DFT results

Calculations on HF2⁻-induced Si–C bond scission in SiF3–CH3 (low-k OSG cluster model) in aqueous solution (4 extra explicit H2O, [etchant] = 1 M, associative pathway) with DLPNO-CCSD(T)/CBS//B3LYP-D4 plus ωB97M-V/SMD solvation (remark: this method missed its lab check; the change with temperature is unreliable) yield a base-10 logarithm of the per-bond Eyring rate in s⁻¹ at 80 °C and an etchant concentration of 1 mol L⁻¹ of -6.6.

Calculations on the third transition state in the aqueous cleavage of the Si-F bond of SiF3-F by HO2⁻ (keeping its O-O bond) (3 further explicit waters, etchant at 1 mol/L, associative path; at this point: 3 H transfers) with ωB97M-V/SMD//B3LYP-D4 yield a WBI(Si–F_leaving) of 0.50, an IAO partial charge of the central Si of 1.96 e and a q_IAO(leaving F) of -0.66 e.